Calculated properties

Q: What does r2SCAN molecular dynamics give for the recoil ejection of F from the surface of HF/Ge(100) at a coverage of 3.1 HF per nm² (starting from the clean p(2×2) buckled-dimer surface) (kick along the outward normal to the F atom, which has 1 F-Ge bond to the surface and is outermost, 1.28 nm² cell at 0 K, one trajectory after a recoil of 5.242 eV)?
A: The height of the F atom above its initial position at 7.74 fs is 0.53 angstrom, the height of the F atom above its initial position at 16.64 fs is 1.04 angstrom, the height of the F atom above its initial position at 27.14 fs is 1.51 angstrom, the height of the F atom above its initial position at 40.64 fs is 2.01 angstrom and the height of the F atom above its initial position at 57.14 fs is 2.52 angstrom.